First-principles data

* Ni3PtSi4Ge4 (I4/mmm): DFT-r2SCAN density 7.178 g/cm³, mean distance to the nearest neighbour 2.388 Å, lattice constant a 5.619 Å, lattice constant c 22.69 Å, mean distance from Ni to its 8 nearest neighbours 2.415 Å, mean distance from Pt to its 8 nearest neighbours 2.533 Å
* orthorhombic Ag₂HgSI₂(100) (Cmc2₁), slab thickness = 13.6 Å: DFT-PBEsol electron affinity 4.3 eV
* orthorhombic BeCd₄Te₅ (Imm2): DFT-HSE06 volume 32 Å³ per atom
* VB₂, (101̄1) slab, approximately 8 Å thick, with Ta on the outermost V sites: DFT-PBEsol density of states within about 0.2 eV of the Fermi level 0.296 states/eV per atom
* rhombohedral Sr₂Pt₆BP (R3̄m), neutral interstitial phosphorus, 30-atom simulation cell, with respect to the elemental phases: DFT-HSE06 (remark: doubtful: it includes the strain energy of another functional's geometry) defect formation energy 0.5 eV
* monoclinic In₄Al₄As₃Sb₅ (Cm), neutral arsenic-on-aluminum antisite (next to 1 As and 3 Sb), 32-atom host supercell: DFT-HSE06 calculated widest gap near the Fermi level 0.418 eV, calculated gap between filled and empty levels 0.418 eV
* orthorhombic InGaO₃ (Cmc2₁): r2SCAN+D3(BJ) onset of strong absorption (10 per μm) 3.731 eV, reflectance at 589 nm 11.88 %, refractive index at 589 nm 2.052, extinction coefficient at 589 nm 0.001, refractive index at 193 nm 2.137, extinction coefficient at 193 nm 0.496
* orthorhombic LaCuS₂(100) (Pnma), slab thickness = 21.5 Å: vdW-DF-C09 electron affinity 3.4 eV
* monoclinic YLuW₂N₆ (C2/c): optPBE-vdW mean electron mass 1.38 electron masses
* tetragonal NpOI (P4/nmm), two-dimensional crystal, 3 monolayers: rVV10+SOC net moment 1.2 μB per atom
* monoclinic Ba₂TiO₄, substitutional selenium on the titanium site, 1-in-4 replacement: DFT-r2SCAN lattice constant a 6.068 Å, lattice constant b 7.663 Å, lattice constant c 12.17 Å, mean distance from the doped site to its 4 nearest neighbours 1.974 Å, change in volume per atom 1.956 %
* monoclinic CsGaSe₂ (C2/c), neutral vacancy on the gallium sublattice, 32-atom host supercell: DFT-r2SCAN net spin moment of the cell 1 μB, largest spin moment on one atom 0.250 μB
* Na2FeBr4 (Cmmm), Se substituting for Br (4-fold site), 1 in 16: DFT (LDA) (remark: doubtful) calculated widest gap near the Fermi level 0.299 eV
* trigonal TiWCN (P3), substitutional niobium on the titanium site (site 3 of 3), 1-in-9 replacement: BEEF-vdW density of states within about 0.4 eV of the Fermi level 0.336 states/eV per atom
* Ni, substitutional niobium atom, 1-in-27 replacement: DFT-PBEsol (remark: doubtful) net spin moment of the cell 12.44 μB
* monoclinic Ga₂TeS (C2/m), two-dimensional crystal, 1 layer thick: rVV10 cleavage energy 0.3 J/m²